We ran ωB97M-V/SMD//B3LYP-D4 with no outer waters on the aqueous [Ga(NH3)3(H2O)3]³⁺ ion (octahedral, S = 0) and found that its Wiberg bond order from Ga to ammonia is 0.47 and its Wiberg bond order from Ga to water is 0.36.